DFT results

Task: estimate the r2SCAN ΔSCF on r2SCAN+rVV10 geometries result for a Si atom (in SiH3; bonded to 3 H, and to O of the surface; one of 2 alike) of reacted Si2H6 (split into H3OSi (with O from the slab, with no bond to the surface) and SiH3 (on O)) on bare amorphous InGaZnO₄ substrate (adsorbed at a surface density of 0.86 × 10¹⁴ per cm²) (remark: its lab check passed, but had no case like this; one small patch, and a learned potential made the glass; other products may be lower).
Answer: Si 2p3/2 BE (vs. E_vac of the adsorbate-free surface, one-point calibration to experiment) 107.04 eV